compound & system & functional & remark & transition-state energy relative to the separated reactants [eV] & barrier height measured from the adsorbed state [eV] & TS energy on the inhibited surface relative to that on the uninhibited surface, each at its best site [eV] \\
\hline
amorphous SiO2 with 4.1 OH per nm² & reaction O-H* + Ru(tmm)(CO)3 → O-Ru(CO)3(tmm·H)* (Ru(tmm)(CO)3 = tricarbonyl(trimethylenemethane)ruthenium) at a full inhibitor layer of trimethoxy(phenyl)silane (bound by SiPh(OMe)3 + H* → SiC8H11O2* + CH4O; 2.1 per nm²), less one molecule per cell,, 1.45 nm² cell & HSE06-D3(BJ)//r2SCAN+rVV10 & not checked against measurements; from a constrained structure, not a true saddle; one patch of a glass that a learned potential made; the reference layer relaxed to a lower form; the slab has a lower form & 0.90 & 1.73 & 0.78 \\